PBEsol ΔSCF on r²SCAN+rVV10 geometries predicts that a surface Ti atom (bonded to 5 N, and to Xe of the adsorbate; 0.1 Å below the adsorbate-free surface's top heavy atom) beside reacted XeF2 (split into Xe (on Ti) and 2 × F (on Ti)) on bare TiN(100) (coverage 0.86 per nm²) (remark: its lab check passed, but had no case like this; other products may be lower) has a XPS chemical shift of Ti 2p3/2 from the substrate component of 0.05 eV. RPBE ΔSCF on r²SCAN+rVV10 geometries predicts that a surface Ti atom (bonded to H and 8 Si, and to Si of the adsorbate; 0.1 Å above the adsorbate-free surface's top heavy atom) beside intact adsorbed SiH2Cl2 on bare C54-phase TiSi2(001) (coverage 0.64 per nm²) (remark: its lab check passed, but had no case like this; the thin slab distorts; the surface is metastable, as it has a lower form; at best metastable, as a reacted form is lower) has a XPS chemical shift of Ti 2p3/2 from the substrate component of 0.51 eV.